Compound, Space group, Case, Method, Remark, Result
alpha-quartz SiO2, P3221, "C on O's site next to Ge on Si's site, charge -2, atom: C with 2 Si at 1.75 to 1.79 Å and 1 Ge at 1.81 Å, part of the defect", r²SCAN, -, QTAIM atomic charge of C in the ground state -2.33 e
bare non-crystalline InGaZnO4, -, "O atom (bonded to H and O, and to Zn of the surface; donating an H bond to O) of intact adsorbed H2O2, surface coverage 0.86 nm⁻²", r2SCAN ΔSCF on r2SCAN+rVV10 geometries, "its lab check passed, but had no case like this; one small patch, and a learned potential made the glass; at best metastable, as a reacted form is lower", "O 1s core-level shift excluding final-state screening, relative to the same line of the substrate 2.22 eV"
supported Ru_5 cluster on bare m-ZrO2(-111), -, "lowest-energy isomer identified, without surface reaction", GGA-PBEsol, the same calculation in r2SCAN+rVV10 missed its lab check; rests on an intact structure that is metastable against reacting with the surface, "energy released per atom when isolated adatoms aggregate into the cluster (positive if exothermic) 1.60 eV; binding energy of one atom to the rest of the adsorbed cluster, relative to an isolated adatom (positive if bound) 2.83 eV"
SiO2/Si0.5Ge0.5(001) strained to Si, -, Si atom (bonded to 4 O at 1.62 to 1.63 Å; 4.1 Å into the amorphous SiO2 from the interface) in a stack, HSE06 ΔSCF, atoms' shifts narrowly missed their lab check; one small model of the interface; the alloy is an ordered stand-in; the frozen core made Si's shifts 12% too large in test molecules; includes this model's interface dipole, ΔBE(Si 2p) vs. the Si0.5Ge0.5 interior mean 4.42 eV